First-principles data

Formula & Symmetry & System & Functional & Remark & Result \\
\hline
VFeRh₁₄ intermetallic & #123 & - & PBEsol & - & a-axis lattice constant 5.329 Å; c-axis length 7.517 Å \\
wattersite (Hg₅CrO₆) & - & Ga on the Hg site (Ga_Hg) (site 1 of 3), 1-in-10 replacement & PBEsol & - & energy of substitution -2.92 eV \\
yttrium aluminum carbide Y₃AlC₃ & #51 & B on the C site (B_C) (next to 1 Al), 1-in-12 replacement & r²SCAN+rVV10 & - & electronic DOS in a window of about ±0.4 eV centered on the Fermi energy 0.303 states/eV per atom \\
hafnium zirconium nitride HfZrN₂ & #187 & (112̄0) surface, 6.3 Å thick layer & r2SCAN & - & γ_surf 2.56 J/m^2 \\
TaMo3S7Se & P3m1 & P substituting for S (site 3 of 7), 1 in 28 & r²SCAN+D3(BJ) & - & electronic DOS in a window of about ±0.4 eV centered on the Fermi energy 0.176 states/eV per atom \\
zirconium diboride & - & thin film exposing the (101̄1) face, thickness of about 13 Å, with substitution of the outermost Zr by Ti & PBEsol & - & mean NN distance 2.009 Å; z_max − z_min of the atomic positions 11.14 Å; distance from a substituted site to the nearest host atom in the film 2.342 Å \\
cesium barium iridium hydride CsBaIrH₆ & #216 & (110) surface, 11.7 Å thick layer & vdW-DF & - & electron affinity χ 1.05 eV \\
BaAgZn₂ intermetallic & #160 & (112̄0) surface, 11.2 Å thick layer & PET-OMAD-S (machine-learned potential) & - & γ_surf 0.64 J/m^2 \\
Ti₂CoCu intermetallic & #225 & - & r2SCAN & - & a-axis lattice constant 6.003 Å; calculated density 6.702 g/cm³; mean NN distance 2.599 Å; shortest interatomic distance 2.599 Å \\
U₂SbN₂ & #164 & S on the Sb site (S_Sb), 1-in-6 replacement & LDA & - & electronic DOS in a window of about ±0.4 eV centered on the Fermi energy 1.904 states/eV per atom; spin polarisation of the electronic states near the Fermi level 50.49 %; total spin magnetic moment of the cell 15.66 μB; largest atomic spin magnetic moment 1.048 μB \\
nickel indium nitride Ni₆In₂N & #225 & - & HSE06 & doubtful: it includes the strain energy of another functional's geometry & ΔHf -0.12 eV atom⁻¹ \\
VGeO₄ (110) & #109 & 4.4 Å thick layer & r2SCAN & - & IP 5.82 eV \\
Zn₂Hg₂STe₃ & #8 & Cd on the Zn site (Cd_Zn) (next to 4 Te), 1-in-8 replacement & PBEsol & - & calculated energy of the lowest unoccupied state relative to the highest occupied state 0.000 eV \\
indium aluminum antimonide In₃Al₂Sb₅ & #160 & (112̄0) surface, 9.0 Å thick layer & TPSS & - & electron affinity χ 3.87 eV \\
Ti3ZnAl & Cmcm & (010) surface, 10.3 Å film & HSE06 & - & calculated bandgap 0.00 eV \\
pyrite-type GeN2 & Pa-3 & - & evGW0@r²SCAN & - & calculated largest energy gap near the Fermi level 4.059 eV; calculated energy of the lowest unoccupied state relative to the highest occupied state 4.059 eV \\
TiAuZn2 & Fm-3m & - & PET-OMAD-S (machine-learned potential) & - & ΔHf -0.29 eV atom⁻¹ \\
Pd₄GeSi₃ & #6 & - & HSE06 & - & electronic DOS in a window of about ±0.4 eV centered on the Fermi energy 0.226 states/eV per atom \\
Mo₃TaSe₇Te & #8 & neutral Mo monovacancy (V_Mo) (next to 5 Se and 1 Te), relative to the pure elements, supercell of 24 atoms & rVV10 & doubtful: it relaxed to a cell whose proportions differ from the given one's by over 8% & E_form 3.72 eV \\
VTc & Pm-3m & - & HSE06 & doubtful: it includes the strain energy of another functional's geometry & ΔHf -0.57 eV atom⁻¹ \\
Ca4FeNi2C5 & C2/m & - & PBEsol & not the ground state & longitudinal wave speed cL in a polycrystal 6.035 km s⁻¹; S-wave velocity of the polycrystalline material 3.119 km s⁻¹; Debye temperature from elastic wave velocities 418.8 K \\
Ag₃Al intermetallic & #15 & neutral Ag monovacancy (V_Ag) (next to 8 Ag and 4 Al), 32-site supercell, μ_Ag at the Ag-rich limit & r²SCAN+D4 & - & E_form 0.90 eV \\
cobalt aluminum silicide Co₂AlSi & #123 & (110) surface, 11.4 Å thick layer & r2SCAN & - & electronic DOS in a window of about ±0.2 eV centered on the Fermi energy 0.579 states/eV per atom \\
cesium platinum oxide Cs₄PtO₄ & #12 & - & PBEsol & - & lowest optical-branch frequency at the BZ center (negative for an imaginary mode) 53.64 cm-1 \\
cubic Y2O3 & Ia-3 & Ta substituting for Y (site 1 of 2), 1 in 16 & PBEsol & doubtful: the cell isn't fully relaxed & energy of substitution 4.94 eV \\
Mg₄La₂AuAg intermetallic & #38 & (110) surface, 4.0 Å thick layer & r2SCAN & - & calculated bandgap 0.00 eV \\
calcium vanadium oxide CaVO₂ & #12 & Ti on the vanadium site (Ti_V), 1-in-8 replacement & HSE06 & - & calculated largest energy gap near the Fermi level 1.853 eV; calculated energy of the lowest unoccupied state relative to the highest occupied state 1.853 eV; largest atomic spin magnetic moment 2.374 μB \\
gallium indium arsenide GaInAs₂ & #26 & (110) surface, 10.7 Å thick layer & LAK & doubtful: it includes the strain energy of another functional's geometry & γ_surf 0.53 J/m^2 \\
Y₂Rh₂In intermetallic & #71 & (010) surface, 11.6 Å thick layer & PBEsol & - & vacuum work function 3.78 eV \\
AsSb₃P₂ & #8 & - & r²SCAN+D4 & doubtful: it includes the strain energy of another functional's geometry & ΔHf 0.08 eV atom⁻¹ \\
gallium aluminum sulfide GaAlS₃ & #161 & - & LDA & - & bulk modulus B 104 GPa \\
calcium mercury bromide CaHgBr₂ & #166 & (112̄0) surface, 4.1 Å thick layer & HSE06 & - & IP 6.02 eV \\